Computed values

Calculations on the Ir_{Rh} defect (9-fold site) in hexagonal Rh₂Al₅ (space group P6₃/mmc) (1 in 8) with DFT (PBEsol) yield a density of states within about 0.4 eV of the Fermi level of 0.177 states/eV per atom.
Calculations on the Bi_{S} defect (site 1 of 2) in monoclinic NiPS₃ (nickel phosphorus trisulfide) (space group C2/m) (1 in 18) with PBE+D3(BJ) (remark: doubtful) yield a net spin moment of the cell of 0.169 μB and a largest spin moment on one atom of 1.054 μB.
With PET-OMAD-S (machine-learned potential), we obtain for orthorhombic WZr₃Se₈ (space group Pmm2) (remark: doubtful: it includes the strain energy of another functional's geometry) an energy of formation of -1.0 eV per atom.
With r2SCAN meta-GGA, we obtain for the Vac_{Ga}⁰ defect in rhombohedral CaGa₂Sb₂ (space group R3̄m) (35-atom cell, from the pure elements) a defect formation energy of 1.8 eV.
With DFT (PBEsol), we obtain for the (010) surface of FeSbS (space group P21/c) (11.7 Å film) (remark: doubtful) a surface energy of 1.2 J/m².
Calculations on the (010) facet of monoclinic Sn₂Si₃CGe₄ (space group Cm) (3.9 Å film) with DFT (PBE) yield a calculated band gap of 0.7 eV.
With HSE06 hybrid DFT, we obtain for a (0001) thin film of Al₂O₃ (alumina) (about 9 Å thick, with Sc for the outermost Al) an ionization potential of 3.9 eV.
With PET-OMat-S (machine-learned potential), we obtain for the (010) facet of FeB-type titanium monosilicide (space group Pnma) (7.2 Å film) a surface energy of 1.9 J/m².